wurtzite AlN, tin-for-aluminum substitution, charge state +1
functional: hybrid DFT (HSE06)
distance between Sn and its 3 nearest N neighbours: 2.02 Å
k_stretch(Sn–N) for the 3 nearest N atoms: 14.3 eV/Å²
Sn–N distance (4th nearest N atom): 2.04 Å
k_stretch(Sn–N) for the 4th nearest N: 12.3 eV/Å²

amorphous InGaZnO4, O atom (bonded to 2 In, 1 Ga and 1 Zn; 3.28 Å from the defect) at an O vacancy holding one H (charge -1; as H on metal; the missing O was bonded to 2 In and 1 Ga; nearest metals In at 1.9 Å, In at 2.5 Å, Ga at 3.1 Å, Ga at 3.7 Å and Ga at 3.8 Å)
functional: DFT (r2SCAN)
remark: not checked against measurements; a learned potential made the glass; it may ionize in a larger cell; metals trap two of the electrons, and in HSE06 such forms are almost never as stable as charge +1; without the cell's charged background, about 0.2 eV higher per unit of positive charge; with the core hole its sign may differ
ΔEB(O 1s, initial state) with respect to the pristine-film O average: 0.23 eV
initial-state chemical shift of the O 1s XPS binding energy from the same atom's defect-free value: -0.14 eV

gaseous EtCpH, name: 1-ethylcyclopentadiene
functional: binary-encounter-Bethe (BEB) theory on Hartree-Fock orbitals with an ωB97M-V threshold
remark: not checked against measurements
rate coefficient for ionization by electron impact (Maxwell–Boltzmann distribution, k_BT_e = 2 eV): 6e-16 m³/s
rate coefficient for ionization by electron impact (Maxwell–Boltzmann distribution, k_BT_e = 3 eV): 3.9e-15 m³/s
rate coefficient for ionization by electron impact (Maxwell–Boltzmann distribution, k_BT_e = 5 eV): 2.2e-14 m³/s
rate coefficient for ionization by electron impact (Maxwell–Boltzmann distribution, k_BT_e = 10 eV): 1.1e-13 m³/s

reaction CClBr2I(g) + e⁻ → CClBr2⁻(g) + I(g)
functional: r2SCAN-D4//ωB97X-D3(BJ)
remark: not checked against measurements
thermochemical threshold Eth(0 K): -0.73 eV

Cu2O(100) with 5.6 bridging OH per 100 Å² (model for the native oxide on copper), reaction O-H* + Hf(OiPr)4 → O-Hf(OiPr)3* + iPrOH (Hf(OiPr)4 = tetraisopropoxohafnium), at a gas pressure of 10 Pa, in a 1.43 nm² simulation cell
functional: transition-state theory on r2SCAN+rVV10
remark: not checked against measurements
Arrhenius activation energy for product desorption into the gas phase at 250 °C: 0.69 eV
log10 of the pre-exponential of the product desorption step in s⁻¹ at 250 °C: 18.1
log10 of the rate coefficient for desorption of the gaseous product in s⁻¹ at 250 °C: 11.4

initially pristine α-quartz SiO2(0001) siloxane surface in which 1.4 oxygen atoms per nm² have each been exchanged for 2 F, 1.44 nm² slab cell
functional: r2SCAN+rVV10
remark: from a provisional projection
mean ICOHP of the intact Si–O back bonds before modification, for surface Si bonded to 1 F of the added atoms: -9.12 eV
⟨ICOHP⟩ of intact Si–O backbonds, after modification, surface Si with 1 added F: -9.17 eV

amorphous Al2O3 surface with an OH density of 7.2 nm⁻², reaction [C8H17S]* + Mo(CO)6 → [C8H17S]Mo(CO)5* + CO at a full inhibitor layer of 1-octanethiol (bound by OctSH + OH* → C8H17S* + H2O; 4.5 per nm²), at a gas pressure of 10 Pa, in a 1.11 nm² simulation cell
functional: transition-state theory on rev-vdW-DF2//r2SCAN+rVV10
remark: not checked against measurements; a higher saddle may lie on the way; an unconfirmed saddle; one patch of a glass that a learned potential made; the slab has a lower form; with estimated vibrations
activation energy for reaction out of the adsorbed state from the Arrhenius equation at 250 °C: 2.74 eV
log10 of the first-order rate constant for reaction of the adsorbed species, in s⁻¹, at 250 °C: -14.1
log10 of the reactive sticking coefficient at 250 °C: -28.5

substitutional Rh on the Ti site in amorphous Ti42C17N41, average over sites
functional: DFT (r2SCAN)
remark: a learned potential made the glass
Bader charge of Rh: 0.44 e
Bader volume of Rh: 14.8 Å3
local moment on the Rh atom: 0.0 μ_B
nearest-neighbour distance from Rh: 2.03 Å

a free-standing (111) film of 5 cation layers cut from monoclinic (P21/c) HfO2, with 5 H2O taken up on each face per 49 Å² cell
functional: r2SCAN+rVV10
remark: not checked against measurements
mean cation Bader charge QB in cation layer 1 from the surface, averaged over the upper and lower faces: 2.66 e
mean cation Bader charge QB in cation layer 2 from the surface, averaged over the upper and lower faces: 2.65 e
mean cation Bader charge QB in cation layer 3 from the surface, averaged over the upper and lower faces: 2.65 e

gaseous GaMe(iPr)⁺, singlet, cation of: isopropyl(methyl)gallium
functional: ωB97X-D3(BJ)
shortest central atom–ligand distance d(Ga–C): 1.912 Å
max. central atom-ligand distance d(Ga-C): 1.936 Å
C-Ga-C bond angle: 179 deg

otherwise Cl-terminated Si(001)-(2×1), reaction SiH2I2(g) → SiH2I* + I* (dissociative adsorption) at the two atoms of one dimer (bare Si and bare Si), in-plane supercell area 2.36 nm²
functional: r2SCAN+rVV10
d_Si-Si (new bond, final state): 2.36 Å
d_I-Si (new bond, final state): 2.45 Å

Ir(111), with a quarter layer of O in fcc hollows (2×2), C atom (in C2H5O; bonded to 3 H and C) of reacted Si(OEt)4 (split into C6H15O3Si (on Ir and O) and C2H5O (on Ir)), coverage 0.98 per nm²
functional: RPBE ΔSCF on r2SCAN+rVV10 geometries
remark: its lab check passed, but had no case like this; other products may be lower
C 1s BE (vs. EF, one-point calibration to experiment): 283.62 eV

subsurface H migration toward the Si-terminated (112) surface of tetragonal-phase WSi2, the most weakly bound atom of an adsorbed layer of 9.7 H atoms/nm² (8 per cell), with the others left on the surface, from its most stable site up to 2.15 Å deep to that on the surface, no tunneling
functional: RPBE + harmonic transition-state theory on rescaled rev-vdW-DF2 geometries and vibrations
remark: not checked against measurements
decadic logarithm of the 200 °C rate coefficient in s⁻¹: 8.3
decadic logarithm of the 300 °C rate coefficient in s⁻¹: 9.1
decadic logarithm of the 400 °C rate coefficient in s⁻¹: 9.7

a free-standing (011) film of 8 cation layers cut from polar orthorhombic (Pca21) Hf0.5Zr0.5O2, polar axis c, Hf and Zr in alternate planes, with 1 × (O²⁻ added on the positive face and O²⁻ taken off on the negative face) per 37 Å² cell
functional: r2SCAN+rVV10
remark: not checked against measurements; it may have no barrier to the lower form; only metastable
⟨dM–O⟩ for μ_2-O at the positive polar surface: 1.99 Å
average Bader charge of 2-fold coordinated O on the positive polar surface: -1.26 e
⟨dM–O⟩ for μ_3-O at the positive polar surface: 2.14 Å
average Bader charge of 3-fold coordinated O on the positive polar surface: -1.34 e

gaseous Zr(SiH3)4⁺, doublet, rearranged, cation of: tetrakis(silyl)zirconium
functional: ωB97X-D3(BJ)
ZPE: 2.804 eV

Pd2 cluster on Ta(110), lowest-energy isomer identified, without surface reaction
functional: r2SCAN+rVV10
remark: this method missed its lab check; this method wrongly makes the bulk metal magnetic
E_f/atom, referenced to the bulk metal: -1.03 eV

Ru2Al3 intermetallic in I4/mmm, random substitution of aluminum by ruthenium, 3.0 defects per 100 lattice sites, i.e. 5% of the Al sublattice
functional: DFT-PBEsol
density: 7.24 g/cc
volumetric strain with respect to the ideal crystal with an equal number of sites (error bar of at least 0.5 percentage points): 0.1 %

SiO2/4H-SiC structure (polar faces) after nitridation, Si atom (bonded to 1 H at 1.75 Å and 3 C at 1.82 to 1.86 Å; bonded to the added H; 6.0 Å into the 4H-SiC from the interface at the Si face (0001) of 4H-SiC) at interstitial H (charge +1; 4.5 Å into the 4H-SiC from the interface at the Si face (0001) of 4H-SiC) in a stack
functional: hybrid DFT (HSE06)
remark: one small model of the interface
silicon partial atomic charge (IAO scheme, ground state): 1.11 e

gas-phase reaction Hf(MeCp)2Me(OMe) + H2O → Hf(MeCp)2Me(OH) + MeOH
functional: r2SCAN-D4//PBE0-D3(BJ)
remark: not checked against measurements
ΔH_298K for the reaction: 9.3 kJ/mol

the gas-phase insertion ZnCl2 + SiH2 → Zn(SiH2Cl)Cl
functional: ωB97X-D3(BJ)
Zn–Cl bond distance (reacting bond, first reactant): 2.08 Å
Mayer bond order of the first reactant's reacting zinc–chlorine bond: 1.10
Hirshfeld charge q_Zn in reactant 1: 0.56 e

aqueous cleavage of the Si-O bond of Si(CH3)3-OSiH3 (a cluster model of a low-k organosilicate) by H2O2 (keeping its O-O bond), 3 additional explicit H₂O, etchant at 1 mol L⁻¹, associative reaction path
functional: PBE0-D3(BJ)/SMD//B3LYP-D4
remark: this method missed its lab check; in ωB97M-V/SMD it lies below a neighboring minimum, so is no barrier from that side
ΔG(separated reactants → TS1) for Si-O formation with 2 H transfers at 25 °C: 135.5 kJ/mol
Gibbs energy change from the separated reactants to transition state 2 (Si–O bond scission accompanied by 2 hydrogen transfers) at 25 °C: 133.2 kJ/mol

4H-SiC in P63mc, fluorine-for-carbon substitution, k-type C site, M = 0 μB (q = +3), M = 1 μB (q = +2), metastable structure at q = +3
functional: DFT (r2SCAN)
remark: one charge is never the lowest (negative U); such values missed their lab check
ΔE_rel at q = +3, initial geometry q = +2: 0.69 eV
electron–phonon coupling strength (Huang–Rhys factor) in charge state +3, from the geometry of charge state +2: 20
ħΩ (charge +3, +3/+2 configuration coordinate): 31 meV
ΔE_rel at q = +2, initial geometry q = +3: 0.37 eV
electron–phonon coupling strength (Huang–Rhys factor) in charge state +2, from the geometry of charge state +3: 9.7
ħΩ (charge +2, +3/+2 configuration coordinate): 31 meV

gaseous PtMe3, name: trimethylplatinum
functional: ωB97M-V//ωB97X-D3(BJ)
Pt 5d component of the MO hosting the attached electron after geometry relaxation of the anion: 55 %
C 2p component of the MO hosting the attached electron after geometry relaxation of the anion: 27 %
Pt 6s component of the MO hosting the attached electron after geometry relaxation of the anion: 12 %
root-mean-square (RMS) radius of the orbital occupied by the extra electron in the geometry-optimized anion: 1.6 Å

wurtzite AlN with Zn on 16.7% of the cation sites and Zr on 16.7% of the cation sites, stress-free, one quasi-random Al32Zn8Zr8N48 cell
functional: r2SCAN+rVV10
N effective coordination number: 3.8
average bond distance of N to its bonded neighbors: 1.938 Å